DFT results

InSeBr in P21/c; HSE06 with independent particles; electronic permittivity by independent particles on HSE06's bands: 5.39; absorption coefficient at 248 nm on HSE06's bands: 54.02 per μm
Nd2Cu2Cd in Cmmm; DFT-PBEsol; formation energy: -0.24 eV per atom
Ag9AlS6 in P1, triclinic; DFT (r2SCAN); least Grüneisen parameter of a zone-centre line above 50 cm⁻¹: 0.72; highest zone-centre line's Grüneisen parameter: 0.94; highest zone-centre line's slope with pressure: 6.76 cm⁻¹ per GPa; highest vibration at Γ, without the longitudinal shift: 453 cm⁻¹; highest Raman-active line's slope with pressure: 6.76 cm⁻¹ per GPa; bulk modulus under hydrostatic pressure: 63 GPa
zinc silicate phase III; Boltzmann equation in r2SCAN; share of the lattice thermal conductivity that is tunnelling between modes at 300 K by the Boltzmann equation in r2SCAN: 1.92 %; ratio of the lattice thermal conductivity in r2SCAN at 300 K in the best direction to that in the worst: 1.45; lattice thermal conductivity in r2SCAN at 300 K in the worst direction: 8.80 W/(m K); mean width of the phonons, as a share of their frequency, in r2SCAN at 300 K: 1.2 %; mean lattice thermal conductivity at 300 K by the Boltzmann equation in r2SCAN: 11.41 W/(m K)
double perovskite LiLa2RuO6; hybrid DFT (HSE06); calculated least direct gap: 2.55 eV
divanadium phosphide(101) surface in Pnma, orthorhombic; DFT (r2SCAN); surface energy: 2.17 J/m²
trigonal magnesium bismuthide; r2SCAN with the gap of HSE06, with independent particles; film's extinction coefficient k at 193 nm: 2.14; film's refractive index n at 193 nm: 0.66
Ba2MgAg3Bi4 in P-4m2; r2SCAN+rVV10 (remark: with spin-orbit coupling); energy above competing phases: 43 meV/atom